LAK on r2SCAN geometries run on non-crystalline InGaZnO₄ formed by cooling at 3 kelvin per picosecond, O atom (of those within 4 Å) whose 1s level changes most at an O vacancy (charge +2) (remark: such values missed their lab check; a learned potential made the glass; some sites aren't minima in HSE06; some sites include a lasting rearrangement of the glass) finished: size of the quadrupole coupling C_Q of ¹⁷O (mean over the 3 sites where it's bonded to 1 In, 2 Ga and 1 Zn) = 3.64 MHz, size of the quadrupole coupling C_Q of ¹⁷O (mean over the 3 sites where it's bonded to 1 In, 1 Ga and 1 Zn) = 3.97 MHz, size of the quadrupole coupling C_Q of ¹⁷O (mean over the 3 sites where it's bonded to 1 In, 1 Ga and 2 Zn) = 2.47 MHz